Q: What does DFT (r2SCAN) give for Ta₄WTi [P4/mmm, no. 123]?
A: The calculated band gap is 0.00 eV.

Task: estimate the r²SCAN+D3(BJ)-ATM result for Si₂CGe [P4̄m2, no. 115] (at 7.5 GPa).
Answer: calculated band gap 0.00 eV

Task: estimate the DFT-LDA result for Y₂HfN₃ [I4/mmm, no. 139].
Answer: calculated band gap 0.00 eV

Q: What does LDA+U give for FeSnF₆ [R3̄, no. 148] (remark: doubtful: the run may have ended in a false, metastable or unconverged electronic or spin state)?
A: The calculated band gap is 0.00 eV.

Q: What does DFT (r2SCAN) give for TaV₂Ge₆ [C222, no. 21]?
A: The calculated band gap is 0.00 eV.

Q: What does rSCAN give for RbBiTe₂ [R3̄m, no. 166]?
A: The calculated band gap is 1.32 eV.

Q: What does PBEsol+D3 give for RbPbSbCl6 [P312] (at 1.5 GPa)?
A: The calculated band gap is 2.79 eV.

Q: What does hybrid DFT (HSE06) give for CuPdZnGa [F-43m]?
A: The calculated band gap is 0.00 eV.

Task: estimate the DFT-LDA result for Ca₂HfZrSbP₃ [Pm, no. 6] (at 2 GPa).
Answer: calculated band gap 0.00 eV

Q: What does hybrid DFT (HSE06) give for SrCuGe [P63/mmc] (+0.8% biaxial strain in the (11-20) plane)?
A: The calculated band gap is 0.00 eV.

Q: What does DFT (r2SCAN) give for 4H-germanium (+3.6% biaxial strain in (112̄0), no Poisson relaxation)?
A: The calculated band gap is 0.00 eV.

Q: What does DD-PBE0 give for Li₂Sc₂Se₃Te [C2, no. 5]?
A: The calculated band gap is 3.23 eV.

Q: What does MS-PBEl give for niobium germanium carbide MAX phase [P6₃/mmc, no. 194]?
A: The calculated band gap is 0.00 eV.
When it is measured, the band gap is 0 eV (a metal, no gap).

Task: estimate the HSEsol+SOC result for SnPbSi [P3̄m1, no. 164].
Answer: calculated band gap 0.00 eV

Task: estimate the GW (G0W0@r²SCAN) result for BSe [R-3m] (+1.6% biaxial strain in the (0001) plane).
Answer: calculated band gap 2.75 eV

Q: What does HISS give for BaSrMgSb2 [Cmc21]?
A: The calculated band gap is 1.30 eV.

Task: estimate the hybrid DFT (HSE06) result for PbO2 [C2/m] (+1% uniaxial strain along [010]).
Answer: calculated band gap 0.82 eV
In experiments on unstrained PbO2 (β, P42/mnm), the optical gap is 1.7 eV.

Task: estimate the GFN1-xTB (tight binding) result for WMo₃Se₈ [P6̄m2, no. 187] (uniaxial [112̄0] strain of -0.75%) (remark: doubtful: it relaxed to a cell whose proportions differ from the given one's by over 8%).
Answer: calculated band gap 1.01 eV

Q: What does HSE12s give for LaZnGa₂ [R3̄m, no. 166]?
A: The calculated band gap is 0.00 eV.

Task: estimate the LAK result for Fr2RbBiH2F4 [I4/mmm].
Answer: calculated band gap 2.57 eV

Task: estimate the mBEEF result for molybdenum diarsenide (MoAs₂) [C2/m, no. 12].
Answer: calculated band gap 0.00 eV
As measured, MoAs2 (C2/m) has a band gap of 0 eV (a metal, no gap).

Task: estimate the PBEsol+SOC result for BaCoAsO6 [P312].
Answer: calculated band gap 0.00 eV

Task: estimate the hybrid DFT (HSE06) result for PdAg5 [Cmmm] (+1.6% biaxial strain in the (100) plane).
Answer: calculated band gap 0.00 eV

Q: What does DFT (PBEsol) give for Ba₂SrAl₂AsP₃ [Cm, no. 8] (remark: doubtful: the gap is so narrow that the bands may be crossed or inverted)?
A: The calculated band gap is 0.07 eV.